rigid-ion Morse (force field) run on hexagonal germanium dioxide, under 4.5 GPa pressure finished: lowest optical phonon at the zone centre (negative if imaginary) = 153.6 cm⁻¹
GGA-PBE run on Bi7As3 (space group Cm), -1% (010) biaxial strain finished: lattice constant a = 8.330 Å, lattice constant b = 4.364 Å, lattice constant c = 17.75 Å, density = 8.723 g/cm³, mean distance to the nearest neighbour = 2.869 Å, shortest distance from Bi to its first shell of neighbours = 2.809 Å
BLYP run on LiIn2Sn (space group Fm-3m) (remark: without LO-TO splitting) finished: highest zone-center phonon = 74 cm-1
HSE run on Al2PSb (space group R3m), under 8 GPa pressure finished: calculated smallest direct gap = 1.362 eV